Relaxed structures from a DFT study of these cases:
- a Ga dangling bond (backed by three N) with added O near the interface of Si3N4 on the polar faces of GaN
- a Ga dangling bond (backed by three N) near the interface of Si3N4 on the polar faces of GaN

They can include metastable forms and reference structures, such as a clean host or a free molecule. Learned potentials proposed many of the starting structures, and made any amorphous part.

A periodic cell (Ga75H20N146OSi50, charge -1), relaxed in HSE06:
292
Lattice="11.4786 0 0 -0.4415 11.4701 0 -0.2932 -0.2245 23.9293" pbc="T T T"
H 7.247 10.3 0.022
N 10.149 1.249 0.476
N 0.023 6.636 0.536
N 9.175 4.426 0.684
N 6.991 1.972 0.828
N 3.839 2.721 0.838
N 0.757 3.574 0.842
N 6.121 4.986 0.757
N 2.159 8.86 0.836
N 10.53 9.644 0.791
N 4.299 11.094 0.774
N 1.678 0.438 0.877
N 3.049 5.779 0.896
N 8.297 7.364 0.92
N 5.258 8.081 0.899
N 7.412 10.406 1.012
Ga 8.736 2.513 1.255
Ga 10.128 7.842 1.34
Ga 9.223 10.978 1.322
Ga 6.523 0.272 1.443
Ga 3.375 0.906 1.447
Ga 0.398 1.691 1.366
Ga 5.685 3.179 1.405
Ga 10.945 4.884 1.41
Ga 4.748 6.263 1.414
Ga 1.769 7.031 1.361
Ga 0.832 10.184 1.391
Ga 2.576 4.081 1.465
Ga 7.834 5.57 1.452
Ga 3.91 9.343 1.487
Ga 6.994 8.618 1.556
N 0.348 1.736 3.348
N 8.791 2.501 3.278
N 10.96 4.826 3.338
N 10.098 7.838 3.31
N 9.213 10.93 3.306
N 6.527 0.186 3.401
N 3.471 0.939 3.405
N 5.647 3.255 3.371
N 2.563 3.991 3.412
N 7.867 5.545 3.377
N 4.811 6.309 3.388
N 1.683 7.082 3.354
N 3.903 9.355 3.411
N 0.807 10.113 3.368
N 6.997 8.604 3.463
Ga 1.677 0.442 3.982
Ga 10.084 1.229 3.995
Ga 7.005 1.987 3.952
Ga 3.896 2.724 4.026
Ga 0.794 3.503 3.998
Ga 9.203 4.263 3.98
Ga 6.097 5.021 4.021
Ga 3.018 5.798 3.975
Ga -0.061 6.594 4.016
Ga 8.345 7.326 4.018
Ga 2.116 8.851 4.021
Ga 10.522 9.635 3.976
Ga 7.448 10.417 4.007
Ga 5.224 8.074 4.057
Ga 4.339 11.147 4.054
N 6.999 1.965 5.928
N 9.207 4.256 5.933
N 3.017 5.785 5.944
N 10.52 9.623 5.937
N 1.682 0.434 5.963
N 10.084 1.201 5.962
N 3.897 2.721 5.977
N 0.801 3.49 5.957
N 6.11 5.012 5.963
N -0.074 6.563 5.964
N 8.338 7.324 5.961
N 5.222 8.073 5.992
N 2.124 8.851 5.971
N 7.446 10.39 5.958
N 4.339 11.136 5.998
Ga 6.556 0.185 6.602
Ga 3.444 0.942 6.617
Ga 0.372 1.707 6.622
Ga 8.752 2.473 6.584
Ga 5.669 3.222 6.593
Ga 2.573 4.003 6.593
Ga 10.97 4.769 6.589
Ga 7.877 5.532 6.569
Ga 4.778 6.277 6.601
Ga 1.706 7.059 6.595
Ga 10.096 7.856 6.612
Ga 6.998 8.603 6.585
Ga 3.89 9.347 6.612
Ga 0.799 10.123 6.619
Ga 9.206 10.883 6.611
N 8.744 2.467 8.535
N 5.66 3.206 8.543
N 10.983 4.759 8.54
N 7.875 5.531 8.505
N 4.784 6.252 8.548
N 1.71 7.046 8.537
N 6.992 8.592 8.527
N 3.887 9.319 8.548
N 6.546 0.16 8.56
N 3.449 0.931 8.571
N 0.381 1.69 8.604
N 2.575 3.986 8.55
N 10.104 7.872 8.563
N 0.804 10.103 8.59
N 9.202 10.866 8.565
Ga 9.199 4.266 9.136
Ga 8.328 7.318 9.135
Ga 5.23 8.045 9.149
Ga 10.057 1.181 9.18
Ga 6.979 1.943 9.195
Ga 3.893 2.718 9.219
Ga 0.83 3.492 9.218
Ga 6.125 4.983 9.17
Ga 3.012 5.762 9.206
Ga -0.061 6.565 9.151
Ga 2.13 8.816 9.22
Ga 7.437 10.361 9.216
Ga 4.321 11.101 9.18
Ga 1.717 0.389 9.253
Ga 10.529 9.65 9.314
N 8.342 7.324 11.047
N 10.044 1.19 11.111
N 9.2 4.292 11.058
N 6.146 4.94 11.119
N 3.004 5.744 11.149
N -0.064 6.574 11.071
N 5.239 7.995 11.08
N 4.275 11.04 11.106
N 1.726 0.358 11.248
N 6.975 1.919 11.16
N 3.889 2.716 11.167
N 0.83 3.479 11.226
N 2.143 8.773 11.169
N 7.417 10.346 11.171
N 10.533 9.705 11.338
Ga 0.373 1.64 11.617
Ga 8.749 2.514 11.691
Ga 10.957 4.812 11.678
Ga 7.878 5.571 11.744
Ga 4.796 6.202 11.721
Ga 10.088 7.851 11.745
Ga 6.994 8.536 11.716
Ga 6.469 0.109 11.752
Ga 5.654 3.176 11.797
Ga 1.677 6.993 11.822
Ga 3.926 9.231 11.758
Ga 3.501 0.912 11.866
Ga 2.603 3.999 11.949
Ga 0.913 10.025 12.007
Ga 9.085 10.977 12.008
H 3.696 1.078 13.423
H 10.568 2.016 13.43
O -0.111 1.411 13.469
N 9.036 2.858 13.541
N 6.026 -0.034 13.568
N 10.857 5.076 13.638
N 4.989 6.03 13.614
N 10.014 7.713 13.632
N 6.982 8.169 13.591
N 8.129 5.682 13.655
N 1.42 7.034 13.739
N 4.06 8.608 13.74
N 2.891 4.208 13.83
N 8.923 -0.015 13.852
N 5.555 3.097 13.876
N 1.556 9.694 13.914
H 0.026 4.384 14.033
H 6.513 3.374 14.111
Si 9.197 4.477 14.124
H 4.265 9.541 14.127
Si 8.412 7.341 14.17
Si 5.489 7.534 14.211
Si -0.193 6.75 14.284
Si 4.502 4.587 14.387
Si 2.382 8.259 14.473
Si 5.622 1.303 14.618
Si 6.954 11.14 14.574
Si 8.828 1.582 14.712
H 9.984 10.633 15.064
N 1.859 0.759 15.18
Si 0.24 1.377 15.153
Si 1.046 10.587 15.205
N 7.242 1.344 15.295
Si 2.145 3.797 15.325
N 0.594 3.104 15.368
N 10.838 10.91 15.544
N 10.118 1.74 15.845
N 9.225 4.263 15.789
N 8.479 7.864 15.848
N 4.704 0.451 15.942
N 3.449 2.738 15.865
N 5.676 7.632 15.919
N 6.582 10.153 15.911
N -0.389 6.764 16.015
N 4.694 4.852 16.103
N 2.77 8.064 16.176
Si 3.104 1.163 16.279
Si 10.586 3.33 16.277
H 9.107 5.091 16.356
N 1.913 5.208 16.396
Si 7.033 8.58 16.433
Si 9.851 7.665 16.887
Si 4.349 7.935 16.909
N 1.315 10.167 16.86
Si 5.299 10.851 16.925
Si 4.556 3.369 17.017
H 6.425 2.058 17.072
Si 3.407 5.389 17.198
Si 0.459 5.712 17.165
Si -0.343 10.54 17.291
N 4.236 9.579 17.523
Si 2.483 9.227 17.585
N 5.707 2.37 17.731
N 11.027 4.203 17.666
H 6.829 6.073 17.842
N 10.343 9.096 17.796
N 2.503 1.372 17.873
N 9.421 6.504 18.075
N 4.024 6.699 18.095
N 7.079 8.776 18.148
N 6.838 0.114 18.182
H 1.682 0.805 18.156
N 3.492 4.015 18.221
N 0.046 0.272 18.406
N 0.606 6.765 18.563
Si 7.96 6.037 18.784
Si 2.654 2.713 18.917
Si 7.371 10.367 18.888
Si 10.059 3.896 19.099
Si 5.899 1.286 19.153
H 8.637 2.187 19.208
N 9.648 2.225 19.226
N 2.079 8.882 19.317
N 8.365 4.473 19.354
Si 10.579 6.552 19.368
Si 10.373 0.685 19.523
N 8.944 10.688 19.546
Si 10.182 9.394 19.554
Si 6.497 8.132 19.709
Si 4.259 6.286 19.809
Si 1.597 7.286 19.917
N 4.987 -0.064 19.965
N 1.315 3.036 19.995
N 3.847 2.28 20.069
N 10.939 5.021 20.092
N 5.422 4.92 20.177
N 7.513 6.886 20.244
N 9.907 7.852 20.247
N 2.557 5.878 20.27
N 4.889 7.924 20.259
N 6.623 9.754 20.319
N 6.417 2.507 20.359
Si 7.099 4.099 20.432
N 2.15 0.335 20.545
Si 1.132 4.673 20.615
Si 1.708 10.086 20.587
Si 4.898 3.367 20.736
N -0.01 9.852 20.703
Si 3.779 0.739 20.796
Si 4.787 9.745 20.801
Si 1.126 1.595 21.076
H -0.373 10.664 21.212
N 10.994 0.921 21.251
Si 8.725 7.435 21.427
N 0.688 7.367 21.534
H 0.166 8.251 21.487
N 3.149 9.888 21.67
Si 7.273 10.11 21.904
N 8.363 0.302 22.179
N 7.357 4.335 22.176
N 0.779 4.84 22.33
N 9.548 6.064 22.345
N 8.214 8.768 22.325
N 4.511 3.636 22.399
N 5.54 10.153 22.408
H 7.555 0.837 22.508
N 4.09 0.951 22.476
Si 9.807 1.273 22.54
N 10.115 3.058 22.547
N 1.682 2.315 22.556
H 5.46 6.128 22.57
Si -0.168 6.248 22.619
Si 8.967 4.431 22.83
Si 5.774 4.73 22.929
Si 4.058 10.833 22.944
Si 3.426 2.411 23.042
Si 0.379 3.365 23.044
H 1.919 8.639 23.745
H 10.163 9.405 23.701
H 7.958 7.296 23.838
H 5.006 7.911 23.811

A periodic cell (Ga75H20N146OSi50, charge +1), relaxed in HSE06:
292
Lattice="11.4786 0 0 -0.4415 11.4701 0 -0.2932 -0.2245 23.9293" pbc="T T T"
H 7.269 10.275 0.016
N 10.162 1.251 0.439
N 0.034 6.651 0.535
N 9.188 4.431 0.68
N 1.689 0.44 0.849
N 6.998 1.975 0.81
N 3.846 2.725 0.848
N 0.765 3.585 0.839
N 6.145 4.995 0.79
N 2.17 8.862 0.837
N 10.541 9.647 0.79
N 4.308 11.088 0.77
N 3.062 5.781 0.884
N 8.311 7.365 0.933
N 5.27 8.08 0.905
N 7.423 10.404 1.003
Ga 8.739 2.515 1.256
Ga 9.234 10.979 1.32
Ga 6.539 0.275 1.443
Ga 0.41 1.692 1.357
Ga 5.699 3.179 1.421
Ga 10.953 4.888 1.422
Ga 4.755 6.266 1.436
Ga 1.786 7.033 1.372
Ga 10.138 7.852 1.358
Ga 0.844 10.19 1.392
Ga 3.379 0.907 1.452
Ga 2.588 4.091 1.478
Ga 7.856 5.573 1.482
Ga 3.921 9.339 1.493
Ga 7.003 8.618 1.568
N 0.355 1.736 3.334
N 8.799 2.501 3.271
N 10.966 4.825 3.341
N 10.106 7.837 3.317
N 9.22 10.932 3.297
N 6.538 0.188 3.396
N 3.478 0.939 3.402
N 5.658 3.252 3.378
N 2.57 3.991 3.415
N 7.879 5.541 3.397
N 4.817 6.305 3.4
N 1.69 7.077 3.356
N 3.912 9.353 3.411
N 0.815 10.114 3.363
N 7.005 8.603 3.469
Ga 1.683 0.442 3.98
Ga 10.091 1.229 3.99
Ga 7.016 1.985 3.963
Ga 3.904 2.724 4.029
Ga 0.802 3.501 4
Ga 9.214 4.257 3.995
Ga 6.105 5.018 4.033
Ga 3.024 5.794 3.988
Ga -0.054 6.59 4.021
Ga 8.353 7.326 4.029
Ga 2.123 8.849 4.017
Ga 10.528 9.638 3.975
Ga 7.457 10.418 4.01
Ga 4.35 11.146 4.049
Ga 5.232 8.071 4.062
N 7.01 1.963 5.938
N 9.214 4.246 5.949
N 10.518 9.62 5.934
N 1.686 0.432 5.956
N 10.088 1.198 5.954
N 3.903 2.722 5.979
N 0.806 3.486 5.957
N 6.114 5.006 5.975
N 3.02 5.773 5.953
N -0.072 6.553 5.968
N 8.339 7.318 5.97
N 5.228 8.066 5.995
N 2.13 8.843 5.965
N 7.452 10.389 5.961
N 4.349 11.133 5.991
Ga 6.562 0.183 6.602
Ga 3.453 0.939 6.6
Ga 0.372 1.704 6.613
Ga 8.763 2.462 6.6
Ga 5.674 3.215 6.598
Ga 2.573 3.992 6.603
Ga 10.979 4.759 6.601
Ga 7.882 5.525 6.574
Ga 4.779 6.271 6.604
Ga 1.708 7.05 6.587
Ga 10.1 7.849 6.604
Ga 7.001 8.601 6.583
Ga 3.896 9.345 6.598
Ga 0.802 10.117 6.597
Ga 9.21 10.887 6.611
N 3.459 0.928 8.55
N 7.875 5.521 8.515
N 1.708 7.029 8.53
N 6.99 8.591 8.529
N 3.893 9.318 8.535
N 6.551 0.158 8.567
N 0.377 1.683 8.589
N 8.763 2.449 8.563
N 5.666 3.195 8.556
N 2.566 3.967 8.572
N 10.992 4.742 8.563
N 4.775 6.244 8.557
N 10.103 7.856 8.555
N 0.803 10.091 8.563
N 9.203 10.875 8.573
Ga 9.202 4.255 9.138
Ga -0.06 6.555 9.146
Ga 8.325 7.315 9.119
Ga 5.226 8.04 9.134
Ga 1.716 0.39 9.198
Ga 10.087 1.174 9.221
Ga 6.993 1.937 9.202
Ga 3.894 2.703 9.214
Ga 0.824 3.454 9.245
Ga 6.119 4.977 9.16
Ga 3 5.748 9.207
Ga 2.134 8.804 9.171
Ga 7.44 10.36 9.209
Ga 4.323 11.1 9.159
Ga 10.523 9.638 9.27
N 8.328 7.329 11.036
N 1.741 0.341 11.145
N 9.199 4.287 11.069
N 6.126 4.938 11.12
N -0.068 6.565 11.078
N 5.224 7.99 11.076
N 2.149 8.75 11.118
N 4.283 11.041 11.095
N 10.089 1.177 11.192
N 7 1.919 11.183
N 3.887 2.697 11.18
N 2.977 5.721 11.168
N 7.418 10.347 11.181
N 0.807 3.418 11.296
N 10.515 9.687 11.289
Ga 6.468 0.11 11.735
Ga 8.788 2.509 11.721
Ga 10.959 4.798 11.66
Ga 7.863 5.574 11.696
Ga 4.774 6.199 11.698
Ga 10.075 7.847 11.719
Ga 6.976 8.537 11.697
Ga 3.912 9.238 11.714
Ga 3.479 0.885 11.831
Ga 0.405 1.554 11.78
Ga 5.657 3.169 11.772
Ga 1.669 7.003 11.819
Ga 0.899 10.02 11.837
Ga 2.579 3.966 11.935
Ga 9.094 10.956 11.988
H 3.581 1.003 13.423
N 6.03 -0.034 13.566
O 0.63 0.907 13.621
N 9.04 2.908 13.569
N 10.857 5.13 13.646
N 8.102 5.719 13.604
N 4.9 6.053 13.613
N 9.972 7.757 13.624
N 6.926 8.19 13.589
N 1.383 7.17 13.748
N 3.994 8.693 13.732
N 1.437 9.858 13.785
N 8.969 0.006 13.884
N 5.497 3.102 13.884
N 2.798 4.152 13.864
H 0.083 4.483 13.984
H 6.446 3.408 14.127
Si 9.17 4.529 14.071
Si 8.367 7.362 14.135
H 4.272 9.629 14.07
Si 5.414 7.57 14.186
Si -0.218 6.822 14.267
Si 4.43 4.596 14.352
Si 2.29 8.458 14.445
Si 0.679 11.124 14.509
Si 5.644 1.314 14.6
H 0.378 2.394 14.622
Si 6.97 11.158 14.564
Si 8.819 1.622 14.663
H 9.802 10.82 15.137
N 7.242 1.37 15.262
Si 2.136 3.714 15.378
N 0.549 2.847 15.536
N 10.724 10.927 15.599
N 9.136 4.394 15.75
N 8.446 7.839 15.84
N 3.356 2.605 15.897
N 5.616 7.662 15.9
N 6.637 10.167 15.912
N 1.905 0.119 16.015
N 4.803 0.456 15.975
N -0.407 6.783 16.007
N 9.861 1.829 16.054
N 4.597 4.795 16.07
N 2.686 8.225 16.169
Si 10.396 3.43 16.288
H 9.057 5.245 16.291
Si -0.117 1.121 16.395
N 1.851 5.139 16.401
Si 7.008 8.572 16.415
Si 3.272 1.063 16.495
Si 9.813 7.628 16.867
Si 4.289 7.975 16.882
Si 5.387 10.864 16.934
Si 4.517 3.341 17.008
N 1.362 10.479 16.973
H 6.407 2.076 17.05
Si 3.367 5.381 17.188
Si 0.424 5.734 17.157
Si -0.326 10.382 17.247
N 4.265 9.629 17.52
N 10.969 4.229 17.646
Si 2.521 9.359 17.556
N 5.703 2.389 17.727
H 6.802 6.109 17.84
N 10.39 9.029 17.821
N -0.167 0.459 18.002
N 2.686 1.374 18.053
N 9.398 6.516 18.085
N 3.964 6.72 18.05
N 7.089 8.794 18.133
N 6.898 0.155 18.183
N 3.482 4.018 18.21
H 2.241 0.616 18.543
N 0.586 6.767 18.557
H 8.716 2.183 18.702
Si 7.928 6.06 18.789
Si 7.4 10.38 18.868
Si 2.682 2.781 19.014
Si 10.018 3.934 19.118
Si 5.952 1.315 19.158
N 9.6 2.256 19.197
N 2.059 8.931 19.246
N 8.338 4.495 19.337
Si 10.564 6.559 19.374
Si 10.347 0.75 19.467
N 9.011 10.708 19.456
Si 10.15 9.357 19.573
Si 6.498 8.161 19.701
Si 4.251 6.316 19.789
N 4.993 0.005 19.94
Si 1.593 7.319 19.881
N 1.27 3.078 19.971
N 10.916 5.034 20.091
N 3.778 2.372 20.225
N 5.407 4.954 20.167
N 2.546 5.912 20.247
N 7.501 6.91 20.246
N 4.881 7.965 20.209
N 9.893 7.85 20.266
N 6.652 9.787 20.299
N 6.398 2.541 20.36
Si 7.097 4.118 20.441
N 2.15 0.369 20.525
N -0.012 9.948 20.541
Si 1.724 10.118 20.548
Si 1.113 4.711 20.622
Si 3.79 0.78 20.823
Si 4.903 3.42 20.793
Si 4.791 9.79 20.774
Si 1.136 1.646 21.073
H -0.389 10.728 21.092
N 10.997 0.97 21.152
N 0.686 7.407 21.506
Si 8.704 7.438 21.453
H 0.134 8.26 21.463
N 3.152 9.925 21.62
Si 7.268 10.137 21.906
N 8.369 0.327 22.125
N 7.368 4.356 22.174
N 0.776 4.873 22.325
N 9.55 6.085 22.345
N 8.219 8.801 22.31
H 7.561 0.876 22.435
N 5.533 10.176 22.373
N 4.088 0.959 22.493
Si 9.804 1.296 22.522
N 1.687 2.347 22.545
N 10.13 3.074 22.521
N 4.545 3.668 22.45
H 5.498 6.148 22.592
Si -0.165 6.279 22.642
Si 8.976 4.442 22.839
Si 5.802 4.754 22.978
Si 4.061 10.844 22.954
Si 3.443 2.434 23.058
Si 0.387 3.392 23.051
H 1.929 8.634 23.746
H 10.171 9.404 23.701
H 5.016 7.893 23.817
H 7.967 7.272 23.852

A periodic cell (Ga75H20N146OSi50, net moment 1 μB), relaxed in HSE06:
292
Lattice="11.4786 0 0 -0.4415 11.4701 0 -0.2932 -0.2245 23.9293" pbc="T T T"
H 7.244 10.294 0.02
N 10.16 1.234 0.448
N 0.028 6.633 0.543
N 9.184 4.412 0.682
N 6.996 1.967 0.814
N 3.842 2.718 0.843
N 0.761 3.569 0.841
N 6.14 4.986 0.773
N 2.167 8.856 0.836
N 10.538 9.637 0.79
N 4.308 11.087 0.779
N 1.687 0.433 0.858
N 3.057 5.776 0.883
N 8.307 7.358 0.929
N 5.266 8.076 0.899
N 7.418 10.4 1.007
Ga 8.738 2.504 1.257
Ga 9.23 10.971 1.32
Ga 6.534 0.271 1.449
Ga 0.405 1.682 1.363
Ga 5.694 3.175 1.412
Ga 10.95 4.876 1.42
Ga 4.754 6.26 1.423
Ga 1.781 7.028 1.37
Ga 10.134 7.842 1.356
Ga 0.841 10.182 1.392
Ga 3.378 0.903 1.452
Ga 2.583 4.084 1.471
Ga 7.851 5.565 1.468
Ga 3.918 9.335 1.492
Ga 7 8.613 1.562
N 0.352 1.738 3.338
N 8.796 2.503 3.272
N 10.964 4.827 3.34
N 10.104 7.839 3.315
N 9.217 10.933 3.296
N 6.536 0.191 3.399
N 3.476 0.943 3.403
N 5.655 3.257 3.372
N 2.567 3.995 3.41
N 7.876 5.544 3.387
N 4.815 6.309 3.391
N 1.688 7.08 3.354
N 3.91 9.356 3.41
N 0.813 10.116 3.364
N 7.002 8.606 3.465
Ga 1.681 0.445 3.981
Ga 10.088 1.231 3.991
Ga 7.012 1.99 3.96
Ga 3.901 2.73 4.027
Ga 0.8 3.505 3.999
Ga 9.211 4.262 3.991
Ga 6.103 5.023 4.027
Ga 3.023 5.798 3.985
Ga -0.055 6.593 4.021
Ga 8.35 7.329 4.025
Ga 2.122 8.852 4.018
Ga 10.526 9.64 3.975
Ga 7.454 10.42 4.009
Ga 4.347 11.15 4.05
Ga 5.23 8.075 4.061
N 7.006 1.976 5.932
N 9.213 4.263 5.943
N 3.02 5.788 5.95
N 10.518 9.631 5.93
N 1.685 0.445 5.954
N 10.085 1.211 5.952
N 3.902 2.737 5.975
N 0.805 3.5 5.954
N 6.114 5.021 5.968
N -0.072 6.567 5.966
N 8.338 7.331 5.964
N 5.227 8.08 5.993
N 2.13 8.856 5.963
N 7.45 10.4 5.957
N 4.348 11.145 5.989
Ga 6.561 0.196 6.602
Ga 3.453 0.953 6.598
Ga 0.37 1.72 6.612
Ga 8.759 2.479 6.594
Ga 5.673 3.231 6.596
Ga 2.572 4.008 6.605
Ga 10.978 4.774 6.603
Ga 7.881 5.54 6.573
Ga 4.78 6.286 6.606
Ga 1.708 7.066 6.59
Ga 10.099 7.863 6.606
Ga 7.001 8.615 6.586
Ga 3.895 9.358 6.603
Ga 0.802 10.13 6.598
Ga 9.209 10.898 6.609
N 3.463 0.952 8.543
N 8.755 2.479 8.548
N 5.667 3.221 8.548
N 7.875 5.547 8.511
N 1.71 7.058 8.529
N 6.991 8.614 8.529
N 3.893 9.341 8.538
N 6.552 0.18 8.562
N 0.374 1.709 8.582
N 2.566 3.994 8.57
N 10.992 4.767 8.56
N 4.778 6.269 8.555
N 10.103 7.88 8.553
N 0.804 10.113 8.558
N 9.202 10.892 8.563
Ga 9.2 4.281 9.14
Ga 8.327 7.338 9.127
Ga 5.228 8.066 9.143
Ga 1.718 0.415 9.19
Ga 10.074 1.199 9.203
Ga 6.99 1.96 9.202
Ga 3.898 2.729 9.212
Ga 6.122 5 9.166
Ga 3.002 5.778 9.21
Ga -0.058 6.582 9.15
Ga 2.134 8.832 9.186
Ga 7.441 10.385 9.217
Ga 4.325 11.125 9.168
Ga 0.825 3.479 9.253
Ga 10.526 9.664 9.278
N 8.332 7.359 11.041
N 1.745 0.381 11.124
N 10.058 1.212 11.148
N 9.197 4.323 11.064
N 6.13 4.966 11.12
N -0.062 6.603 11.074
N 5.231 8.025 11.082
N 2.151 8.794 11.132
N 4.285 11.075 11.101
N 6.995 1.947 11.173
N 3.896 2.732 11.166
N 2.983 5.769 11.161
N 7.422 10.382 11.179
N 0.813 3.448 11.298
N 10.525 9.722 11.288
Ga 0.371 1.569 11.741
Ga 8.78 2.543 11.716
Ga 10.959 4.834 11.67
Ga 7.865 5.605 11.716
Ga 4.781 6.232 11.708
Ga 10.081 7.884 11.726
Ga 6.986 8.576 11.702
Ga 3.917 9.273 11.734
Ga 6.471 0.143 11.752
Ga 3.473 0.925 11.826
Ga 5.661 3.194 11.781
Ga 1.671 7.045 11.833
Ga 2.601 4.009 11.93
Ga 0.909 10.075 11.866
Ga 9.107 10.998 12.006
O 0.305 0.699 13.447
H 3.514 1.058 13.409
N 6.011 0.005 13.581
N 9.001 2.94 13.561
N 10.818 5.205 13.607
N 8.086 5.76 13.629
N 4.972 6.096 13.611
N 9.971 7.821 13.632
N 6.947 8.256 13.594
N 4.011 8.727 13.745
N 2.924 4.241 13.813
N 1.376 7.23 13.754
N 1.484 9.932 13.845
N 8.93 0.024 13.86
N 5.549 3.118 13.887
H 0.003 4.541 14.02
H 6.516 3.376 14.113
Si 9.163 4.565 14.082
Si 8.374 7.405 14.144
H 4.281 9.666 14.083
Si 5.444 7.615 14.188
Si -0.226 6.86 14.265
Si 4.525 4.634 14.357
H 0.414 2.557 14.482
Si 2.307 8.496 14.484
Si 0.535 11.128 14.474
Si 5.631 1.332 14.639
Si 8.843 1.627 14.645
Si 6.954 11.173 14.574
N 0.544 3.294 15.171
N 7.257 1.371 15.298
Si 2.164 3.852 15.281
H 9.794 10.394 15.316
N 9.202 4.351 15.75
N 10.709 10.678 15.663
N 1.518 0.683 15.756
N 10.043 1.83 15.939
N 3.331 2.668 15.871
N 5.655 7.651 15.899
N 8.461 7.872 15.851
N 6.596 10.175 15.915
N 4.679 0.447 15.965
N -0.395 6.795 16.012
N 4.66 4.796 16.086
Si 10.578 3.45 16.171
N 2.738 8.2 16.187
H 9.086 5.157 16.347
Si -0.176 0.86 16.423
Si 3.074 1.104 16.409
N 1.924 5.231 16.383
Si 7.016 8.588 16.428
Si 9.812 7.604 16.887
Si 4.335 7.948 16.885
Si 5.318 10.858 16.934
Si 4.501 3.316 16.992
H 6.405 2.064 17.068
Si 0.479 5.75 17.15
Si 3.417 5.381 17.194
Si -0.195 10.236 17.329
N 1.447 10.371 17.276
N 11.054 4.206 17.609
N 4.314 9.568 17.579
N 5.68 2.359 17.729
Si 2.581 9.259 17.665
H 6.811 6.071 17.836
N 10.38 8.957 17.881
N -0.211 0.323 18.036
N 2.613 1.39 18.014
N 9.404 6.462 18.083
N 4.013 6.706 18.073
N 7.1 8.767 18.147
N 6.875 0.128 18.186
N 3.483 4.011 18.21
H 2.185 0.601 18.469
H 8.753 2.143 18.649
N 0.608 6.746 18.585
Si 7.934 6.011 18.787
Si 7.377 10.353 18.882
Si 2.667 2.767 18.991
Si 10.055 3.893 19.058
Si 5.927 1.282 19.154
N 9.631 2.212 19.154
N 8.353 4.442 19.324
Si 10.572 6.52 19.369
N 2.149 8.829 19.37
Si 10.333 0.687 19.47
N 8.978 10.656 19.512
Si 10.132 9.308 19.603
Si 6.499 8.124 19.709
Si 4.265 6.28 19.804
Si 1.607 7.258 19.941
N 4.981 -0.039 19.954
N 1.271 3.04 19.985
N 10.921 4.987 20.076
N 3.781 2.335 20.192
N 5.422 4.915 20.169
N 7.504 6.867 20.243
N 2.56 5.853 20.276
N 9.899 7.793 20.291
N 4.893 7.92 20.254
N 6.632 9.752 20.313
N 6.396 2.497 20.362
Si 7.109 4.066 20.428
N 2.147 0.324 20.535
Si 1.111 4.665 20.625
N -0.01 9.897 20.558
Si 1.733 10.067 20.581
Si 3.78 0.754 20.817
Si 4.902 3.382 20.777
Si 4.788 9.749 20.798
Si 1.132 1.605 21.07
H -0.378 10.694 21.09
N 10.99 0.931 21.158
N 0.689 7.363 21.547
Si 8.7 7.388 21.456
H 0.145 8.222 21.487
N 3.155 9.894 21.671
Si 7.268 10.097 21.909
N 8.37 0.287 22.146
N 7.369 4.314 22.168
N 0.764 4.837 22.33
N 8.209 8.752 22.314
N 4.536 3.645 22.436
N 9.546 6.04 22.355
N 5.54 10.154 22.396
H 7.564 0.828 22.474
N 4.088 0.944 22.49
Si 9.804 1.262 22.521
N 1.68 2.311 22.549
N 10.124 3.037 22.528
H 5.505 6.126 22.573
Si -0.172 6.242 22.65
Si 8.972 4.405 22.836
Si 5.8 4.73 22.954
Si 4.064 10.832 22.96
Si 3.437 2.414 23.051
Si 0.38 3.357 23.051
H 1.929 8.63 23.746
H 10.171 9.393 23.701
H 7.965 7.281 23.848
H 5.012 7.899 23.811
